{"compound": "BaSrSnTe3", "space_group": "C2, No. 5", "method": "HSE06", "formation energy referenced to the C2/c phases of Ba2SnTe3 and Sr2SnTe3 [meV per atom]": 10.34}